DFT results

With r2SCAN+rVV10, we obtain for Pt₂SnBi₃ in Pm a V/N of 26 Å³ per atom.

Calculations on Sc3AlO6 in R3 with PBE yield a ΔHf of -3.3 eV per atom.

With the RPA on formation and cohesion (on PBEsol's orbitals), we obtain for CaRh₃B₂ in P6/mmm an ACFDT-RPA formation energy of -0.61 eV per atom and a cohesive energy in the random-phase approximation of 5.40 eV per atom.

With r2SCAN, we obtain for Ti₂SiO₆ in Fdd2 a magnetic moment of 0.0 μB/atom.